First-principles data

According to PBEsol, Ca₄SSe₂Te (P4̄m2, tetragonal) (remark: doubtful: the cell is unstable against strain in DFT) has an elastic constant C11 of 33.37 GPa, an elastic constant C12 of 83.57 GPa, an elastic constant C13 of 23.08 GPa, an elastic constant C33 of 20.35 GPa and an elastic constant C44 of 1.41 GPa. At the SevenNet-l3i5 (machine-learned potential) level, Rh3Ag2Sb (P-3m1) shows an elastic constant C11 of 241.2 GPa, an elastic constant C12 of 143.7 GPa, an elastic constant C13 of 98.94 GPa, an elastic constant C33 of 287.1 GPa and an elastic constant C44 of 25.36 GPa. According to PET-OMAD-S (machine-learned potential), Ba₂Pt (R3̄m, rhombohedral) has an elastic constant C11 of 32.27 GPa, an elastic constant C12 of 9.36 GPa, an elastic constant C13 of 10.66 GPa, an elastic constant C33 of 19.42 GPa and an elastic constant C44 of -9.39 GPa. According to PET-OMat-S (machine-learned potential), Co2NiGa (F-43m) (remark: doubtful: the cell is unstable against strain in DFT) has an elastic constant C11 of 152.5 GPa, an elastic constant C12 of 184.0 GPa and an elastic constant C44 of 109.3 GPa. According to PBEsol, HfPdCuGa2 (I-4m2) (remark: doubtful: the cell is unstable against strain in DFT) has an elastic constant C11 of 113.0 GPa, an elastic constant C12 of 180.4 GPa, an elastic constant C13 of 129.2 GPa, an elastic constant C33 of 198.0 GPa and an elastic constant C44 of 51.82 GPa. According to PBEsol, YGa₃Al₂N₆ (P4̄m2, tetragonal) (remark: doubtful: the cell is unstable against strain in DFT) has an elastic constant C11 of 328.3 GPa, an elastic constant C12 of 53.92 GPa, an elastic constant C13 of 140.3 GPa, an elastic constant C33 of 237.6 GPa and an elastic constant C44 of -85.61 GPa. According to PET-OMat-S (machine-learned potential), CuMn₂SnO₆ (R3, rhombohedral) has an elastic constant C11 of 230.1 GPa, an elastic constant C12 of 147.4 GPa, an elastic constant C13 of 101.0 GPa, an elastic constant C33 of 198.0 GPa and an elastic constant C44 of -9.95 GPa. At the LDA level, LiIBr2 (P63/mmc) shows an elastic constant C11 of 27.51 GPa, an elastic constant C12 of 11.47 GPa, an elastic constant C13 of 17.58 GPa, an elastic constant C33 of 114.4 GPa and an elastic constant C44 of -6.51 GPa. At the HSE06 level, VSn₃ (I4/mmm, tetragonal) (remark: doubtful: the cell is unstable against strain in DFT) shows an elastic constant C11 of 61.90 GPa, an elastic constant C12 of 70.21 GPa, an elastic constant C13 of 46.93 GPa, an elastic constant C33 of 92.87 GPa and an elastic constant C44 of 17.61 GPa. At the PET-OMat-S (machine-learned potential) level, TaZnAg (P4/nmm) shows an elastic constant C11 of 231.5 GPa, an elastic constant C12 of 74.28 GPa, an elastic constant C13 of 89.57 GPa, an elastic constant C33 of 154.2 GPa and an elastic constant C44 of 52.28 GPa. According to PET-OMat-S (machine-learned potential), CsNaSe (P4₂/mmc, tetragonal) (remark: doubtful: the cell is unstable against strain in DFT) has an elastic constant C11 of 21.03 GPa, an elastic constant C12 of 15.96 GPa, an elastic constant C13 of 8.95 GPa, an elastic constant C33 of 26.54 GPa and an elastic constant C44 of -20.12 GPa. According to PBEsol, LuFeO3 (R-3c) (remark: doubtful: the cell is unstable against strain in DFT) has an elastic constant C11 of 1.76 GPa, an elastic constant C12 of 210.8 GPa, an elastic constant C13 of -33.58 GPa, an elastic constant C33 of 76.36 GPa and an elastic constant C44 of 59.69 GPa. According to PBEsol, KMg₄P₃ (P4/mmm, tetragonal) has an elastic constant C11 of 92.98 GPa, an elastic constant C12 of 14.33 GPa, an elastic constant C13 of 7.97 GPa, an elastic constant C33 of 44.30 GPa and an elastic constant C44 of -0.19 GPa. At the PET-OMat-S (machine-learned potential) level, YTa2Rh3 (P4/mmm) shows an elastic constant C11 of 105.1 GPa, an elastic constant C12 of 154.4 GPa, an elastic constant C13 of 115.8 GPa, an elastic constant C33 of 189.8 GPa and an elastic constant C44 of 32.54 GPa. At the PBEsol level, Mo2RuCu (Fm-3m) (remark: doubtful: the cell is unstable against strain in DFT) shows an elastic constant C11 of 181.7 GPa, an elastic constant C12 of 296.2 GPa and an elastic constant C44 of 92.98 GPa. At the PET-OMat-S (machine-learned potential) level, Ba2NiLi (R3m) shows an elastic constant C11 of 29.18 GPa, an elastic constant C12 of 13.14 GPa, an elastic constant C13 of 5.75 GPa, an elastic constant C33 of 2.89 GPa and an elastic constant C44 of -6.46 GPa.